Calculated properties

Task: estimate the r2SCAN result for triclinic Al4SeS3H4 [P1] (remark: doubtful).
Answer: electron effective mass 0.78 electron masses

Q: What does HSEsol give for tetragonal Pt4Ir [I4/m]?
A: The density of states within about 0.4 eV of the Fermi level is 0.987 states/eV per atom.

Task: estimate the PBEsol result for BeZnSe2 [Pmc21].
Answer: energy relative to the Pmn21 structure 1.93 meV/atom

Task: estimate the MACE-MPA-0 (machine-learned potential) result for Na2TlPBr6 [R-3].
Answer: elastic constant C44 4.87 GPa, Poisson's ratio (Hill average) 0.265, longitudinal speed of sound in a polycrystal 2.276 km/s, transverse speed of sound in a polycrystal 1.287 km/s and elastic Debye temperature 130.7 K

Task: estimate the PBEsol result for delafossite CoPdO2 (remark: doubtful: two programs disagree under PBEsol).
Answer: mean Fermi velocity 4.934 10⁵ m/s

Task: estimate the SevenNet-0 (machine-learned potential) result for trigonal Ba2H2O2ClBr [P3m1] (remark: without LO-TO splitting).
Answer: highest zone-center phonon 3656 cm⁻¹

Q: What does r2SCAN give for L12 Pt3Cr (+1.5% (110) biaxial strain)?
A: The density is 17.57 g/cm³, the mean distance to the nearest neighbour is 2.723 Å, the shortest distance from Pt to its first shell of neighbours is 2.723 Å, the longest distance from Pt to its first shell of neighbours is 2.796 Å and the strain normal to the (110) plane is -1.185 %.

Task: estimate the PET-OMat-S (machine-learned potential) result for tetragonal PdRu3Y4 [P4/mmm].
Answer: volume 20 Å³ per atom